Computed values

HSE06-D3(BJ)//r2SCAN+rVV10 run on bare a-Al₂O₃, reaction Al* + WF6(g) → [1 W in Al's place, with 3 F adsorbed]* + AlF3(g) at a top Al atom (originally bonded to 3 O), A = 1.11 nm² per surface cell (remark: not checked against measurements; one patch of a glass that a learned potential made) finished: conversion-step reaction energy (negative = exothermic) = -3.26 eV
ωB97M-V//r2SCAN+rVV10 run on clean (10-10)-oriented slab of wurtzite ZnO, reaction Zn* + AlCl3(g) → [1 Al in Zn's place, with 1 Cl adsorbed]* + ZnCl2(g) at a top Zn atom (originally bonded to 3 O), A = 1.34 nm² per surface cell (remark: not checked against measurements) finished: conversion-step reaction energy (negative = exothermic) = -2.60 eV
HSE06-D3(BJ)//r2SCAN+rVV10 run on bare anatase TiO2(101), reaction Ti* + HfCl4(g) → [1 Hf in Ti's place]* + TiCl4(g) at a top Ti atom (originally bonded to 5 O), 1.55 nm² cell (remark: not checked against measurements) finished: conversion-step reaction energy (negative = exothermic) = 0.17 eV
rev-vdW-DF2//r2SCAN+rVV10 run on bare (111) facet of bixbyite-structured In₂O₃, reaction In* + NbCl5(g) → [1 Nb in In's place, with 2 Cl adsorbed]* + InCl3(g) at a top In atom (originally bonded to 5 O), A = 1.78 nm² per surface cell (remark: not checked against measurements) finished: conversion-step reaction energy (negative = exothermic) = -3.57 eV
r2SCAN+rVV10 run on clean (-111)-oriented slab of monoclinic HfO₂, reaction Hf* + NbF5(g) → [1 Nb in Hf's place, with 1 F adsorbed]* + HfF4(g) at a top Hf atom (originally bonded to 6 O), A = 1.31 nm² per surface cell (remark: not checked against measurements) finished: conversion-step reaction energy (negative = exothermic) = -0.68 eV
HSE06-D3(BJ)//r2SCAN+rVV10 run on bare (010) surface of β-Ga₂O₃, reaction Ga* + TaCl5(g) → [1 Ta in Ga's place, with 2 Cl adsorbed]* + GaCl3(g) at a top Ga atom (originally bonded to 3 O), A = 1.37 nm² per surface cell (remark: not checked against measurements; the surface is metastable, as it has a lower form) finished: conversion-step reaction energy (negative = exothermic) = -4.69 eV
RPBE//r2SCAN+rVV10 run on bare r-SnO₂(110) (r = rutile), reaction Sn* + SiCl4(g) → [1 Si in Sn's place]* + SnCl4(g) at a top Sn atom (originally bonded to 5 O), A = 1.29 nm² per surface cell (remark: not checked against measurements; sensitive to the slab's thickness) finished: conversion-step reaction energy (negative = exothermic) = -1.10 eV